Crystal; System; Functional; Remark; Stable charge state at the VBM of In0.5Ga0.5As [e]; Lowest-energy charge state with the Fermi level at the In0.5Ga0.5As CBM [e]
an As dangling bond (backed by one As, one Ga and one In) with added Cl near the interface of Al2O3 on As-terminated In0.5Ga0.5As(001); 1.3 Å into the In0.5Ga0.5As from interface 2, the lower As-terminated (001) face of In0.5Ga0.5As against Al2O3; HISS; "one site in one model; shallow levels aren't counted; a lower structure may be missing; the passivant also bonds to other atoms; the passivant doesn't stay bonded at the defect; the defect moves or rebonds away from this site; a nearby site is lower; a lower state of another sort isn't counted; the carrier is trapped on other atoms nearby"; 1; -2